{"compound": "alpha-SnO", "space_group": "P4/nmm", "system": "Br on O's site", "method": "r2SCAN+rVV10", "distance from the Br atom to its nearest neighbour, Sn (charge +1) [Å]": 2.68, "displacement of the Br atom from the lattice site (charge +1) [Å]": 0.29}
{"compound": "cassiterite (SnO2)", "system": "bromine incorporated on the oxygen sublattice (Br_{O})", "method": "r²SCAN", "distance from the Br atom to its nearest neighbour, Sn (charge +1) [Å]": 2.42, "displacement of the Br atom from the lattice site (charge +1) [Å]": 0.48}